Calculated properties

Si solute at a Σ7 (111) twist boundary in fcc Cu, 1.16 nm² per solute atom; RPBE (remark: the same calculation in r2SCAN missed its lab check); segregation energy from a substitutional site in bulk Cu (negative if bound) (most stable site): -0.09 eV
interfacial Be in the Cu(111)/N-TiN(111) coincidence interface (N-terminated TiN), one solute atom per 0.66 nm², with TiN strained -2.4% and -2.4% to fit a 4:3 surface-cell match at 30° rotation; RPBE (remark: not checked against measurements; an idealized interface, with no sites tried inside the TiN); segregation energy from a substitutional site in bulk Cu (negative if bound) (most stable site): -1.05 eV
Al at the coincidence interface of Cu(111) with O-terminated α-Al2O3(0001), one solute atom per 0.72 nm², matched at 13:4 surface cells, rotated by 13.9°, Al2O3 strained by -4.2% and -4.2%; RPBE (remark: not checked against measurements; an idealized interface, with no sites tried inside the Al2O3; a lower, rearranged form isn't counted; it has slipped into the other material's first layer; the host has moments that may be an artifact); segregation energy from a substitutional site in bulk Cu (negative if bound) (most stable site): -4.85 eV